Calculated properties

Q: What does spin-polarised G0W0 from r2SCAN (with PBEsol+U's spin-orbit coupling added) give for pseudobrookite Fe₂TiO₅ (start: r²SCAN)?
A: The QP gap E_g (G0W0/r2SCAN, with spin-orbit interaction) is 2.84 eV, the CBM spin splitting (G0W0+SOC, r²SCAN starting point) is 0.00 eV and the E(lowest empty d) − E_CBM (G₀W₀/r²SCAN + SOC) is 0.00 eV.

Task: estimate the spin-polarised G0W0 from r2SCAN (with r2SCAN+U's spin-orbit coupling added) result for cesium nickel oxide (Cs₂NiO₂) (I4/mmm, #139) (start: r²SCAN).
Answer: QP gap E_g (G0W0/r2SCAN, with spin-orbit interaction) 3.94 eV, CBM spin splitting (G0W0+SOC, r²SCAN starting point) 0.00 eV and E(lowest empty d) − E_CBM (G₀W₀/r²SCAN + SOC) 0.00 eV

Q: What does spin-polarised G0W0 from r2SCAN (with r2SCAN+U's spin-orbit coupling added) give for Ni₃O(OH)₄ (P3̄m1, #164) (start: r²SCAN)?
A: The QP gap E_g (G0W0/r2SCAN, with spin-orbit interaction) is 4.24 eV, the CBM spin splitting (G0W0+SOC, r²SCAN starting point) is 0.00 eV and the E(lowest empty d) − E_CBM (G₀W₀/r²SCAN + SOC) is 1.00 eV.

Task: estimate the spin-polarised G0W0 from r2SCAN (with r2SCAN+U's spin-orbit coupling added) result for Ni₄TiGeO₈ (F4̄3m, #216) (start: r²SCAN).
Answer: QP gap E_g (G0W0/r2SCAN, with spin-orbit interaction) 3.76 eV, CBM spin splitting (G0W0+SOC, r²SCAN starting point) 0.00 eV and E(lowest empty d) − E_CBM (G₀W₀/r²SCAN + SOC) 0.19 eV